Q: What does r2SCAN+rVV10 give for K<sub>2</sub>Sc<sub>2</sub>Se<sub>3</sub>S in No. 11?
A: The computed bandgap energy is 1.72 eV.

Q: What does r2SCAN+rVV10 give for Rb<sub>2</sub>PbF<sub>4</sub> in No. 139?
A: The formation enthalpy is -2.71 eV per atom.